Computed values

Compound & Space group & System & Method & Remark & Average DOS within approximately ±0.4 eV of the Fermi level [states/eV per atom] \\
\hline
hexagonal ruthenium(III) bromide & P6_3/mcm & neutral bromine vacancy (VBr), 24-atom supercell & DFT (r2SCAN) & - & 0.715 \\
monoclinic Al2PtCo2Mo3 & Pm & - & HSE03 & - & 0.597 \\
cubic GaZnRhIr & F-43m & palladium substitutional on iridium (PdIr), with 25% palladium & PBEsol+SOC & - & 0.243 \\
Sc8Si3Te4Se & R-3m & neutral Si interstitial, 32-atom cell & BEEF-vdW & - & 0.439 \\
triclinic VNbZr2N4 & P1 & - & DFT (PBEsol) & - & 0.336 \\
PtSSe & C2/m & As substituting for Se (site 1 of 2), 1 in 8 & rVV10 & doubtful: it relaxed to a cell whose proportions differ from the given one's by over 8% & 0.221 \\
tetragonal Al5ZnS8 & I-4m2 & - & r2SCAN+D4 & - & 0.164 \\
tetragonal Al6CuRu7 & P4/mmm & cadmium substitutional on aluminum (CdAl) (site 1 of 3), with 16.7% cadmium & HISS & - & 0.676 \\